When lanthanum yttrium oxide [P3m1] (at 10 GPa) is calculated with PBEsol, the ΔV/V is -6.568 %.
When PtPdSi2 [P21/m] is calculated with SevenNet-l3i5 (machine-learned potential), the B_0 is 147 GPa.
When fluorite-type CuAl2 (started as Fm-3m) is calculated with SCAN, the density of states N(E) averaged over approximately E_F ± 0.2 eV is 0.269 states/eV per atom and the mean Fermi velocity ⟨v_F⟩ is 11.86 10⁵ m/s.
When titanium arsenide [P6_3/mmc] (+1.5% shear strain between [1-100] and [11-20]) is calculated with PBEsol, the density of states N(E) averaged over approximately E_F ± 0.2 eV is 0.423 states/eV per atom, the strain energy is 0.699 meV/atom and the shear stress is 0.888 GPa.
We ran PBE on zinc-blende cadmium sulphide (+2% biaxial strain in the (001) plane) and found that its min. optical phonon freq. at Γ (imag. as negative) is 205.9 cm-1.
We ran PET-OMAD-S (machine-learned potential) on Nb7ZrN8 [C2/m] (+2% biaxial strain in the (010) plane) and found that its cell volume per atom is 10.9 Å³ per atom.
We ran PBE+U on barium monoferrite (BaFe2S4) [I4/m] (+2% uniaxial strain along [100]) and found that its total magnetic moment per atom is 0.00 μ_B/atom.
We ran PBE on MnP2FeO6 [R3] (-1.5% biaxial strain in the (0001) plane) and found that its lattice constant a is 5.539 Å, its lattice parameter c is 17.22 Å, its theoretical density is 2.926 g/cm3, its mean distance to the closest neighbouring atom is 1.658 Å, its minimum first-shell coordination distance d_min of Mn is 2.024 Å and its longest Mn–X distance (X = first-shell neighbor) is 2.024 Å.